Q: What does PBEsol give for NaLi4ReO6 (space group C2)?
A: The ρ_calc is 4.936 g/cc, the average nearest-neighbor distance is 1.975 Å, the lattice constant a is 5.091 Å, the length of lattice vector b is 8.989 Å, the c-axis lattice parameter is 5.207 Å and the conventional unit cell angle β is 109.9 degrees.

Q: What does optB88-vdW give for the neutral germanium vacancy (site 2 of 3) in trigonal SnGe3Si8 (space group P3m1, #156) (36-site supercell) (remark: doubtful)?
A: The total spin moment per cell is 0.223 Bohr magnetons and the largest local magnetic moment (spin contribution) is 0.040 Bohr magnetons.

Q: What does PET-MAD-S 1.6 (machine-learned potential) give for a neutral H interstitial in TaW2N3 (space group P-6m2) (24-atom cell, from the pure elements)?
A: The E_f is 1.25 eV.

Experimentally, AlN (P63mc) has an ionisation energy of 9.5 eV (air-exposed epitaxial film, unchanged after sputter and anneal, synchrotron ARUPS).
Q: What does BLYP give for a cubic aluminum nitride(110) slab (space group Fm-3m, #225) (21.5 Å slab)?
A: The ionization potential is 4.34 eV.

Task: estimate the optB88-vdW result for a freestanding sheet of O1-cobalt dioxide (space group P-3m1, #164) (1L).
Answer: near-Fermi-level density of states (DOS, window half-width ≈ 0.2 eV) 0.752 states/eV per atom, spin polarisation of the electronic states near the Fermi level -82.44 % and largest local magnetic moment (spin contribution) 0.756 Bohr magnetons

Task: estimate the PBE+D3(BJ) result for the neutral selenium vacancy (site 1 of 4) in monoclinic W3MoS4Se4 (space group Pm, #6) (24 atoms per supercell, pure elements as reference).
Answer: E_f 2.93 eV

Task: estimate the HSE06@PBE result for a tetragonal AlInN2(110) slab (space group P4/mmm, #123) (4.4 Å slab).
Answer: electron affinity χ 3.36 eV

In the lab, GaSe (phase not stated) shows an electron affinity of 3.35 eV.
Q: What does r²SCAN+D4 give for a sheet of γ-GaSe (space group R3m) (2 layers)?
A: The electron affinity χ is 3.70 eV.

Q: What does HSE06 give for a freestanding sheet of monoclinic FeCoO4 (space group P2/m, #10) (1L)?
A: The net magnetization is 0.50 μB/atom.

Measurements on Pd (fcc, Fm-3m) find a work function of 5.12 eV.
Q: What does rVV10 give for the (001) surface of Pd (space group Fm-3m) (9.8 Å film)?
A: The work function Φ is 5.37 eV.

Task: estimate the PET-OMat-S (machine-learned potential) result for monoclinic PtNiGeSi (space group P21/m, #11).
Answer: formation energy from the elements -0.47 eV atom⁻¹

Q: What does PBE give for a fluorine-on-oxygen substitution (site 1 of 6) in orthorhombic HfZr3O8 (space group Pmm2, #25) (x_F = 12.5%)?
A: The total spin moment per cell is 0.987 Bohr magnetons and the largest local magnetic moment (spin contribution) is 0.138 Bohr magnetons.

Task: estimate the PBE result for monoclinic MgCdTeS (space group Cm, #8).
Answer: formation energy from the elements -0.81 eV atom⁻¹

Task: estimate the PBE+D3(BJ) result for a sheet of WS3 (space group P4/ncc) (3 layers).
Answer: average nearest-neighbor distance 2.204 Å, height difference Δz between the highest and lowest atoms 16.70 Å and average interlayer distance d 5.598 Å

Q: What does PBEsol give for an orthorhombic MgCd2Zn2Te5(010) slab (space group Imm2, #44) (6.7 Å slab)?
A: The average nearest-neighbor distance is 2.677 Å, the height difference between the highest and lowest nuclei in the film is 4.904 Å and the minimum interatomic distance is 2.595 Å.

Task: estimate the PBE result for trigonal GeSiCSn (space group P3m1, #156).
Answer: cell volume per atom 19.0 Å³/atom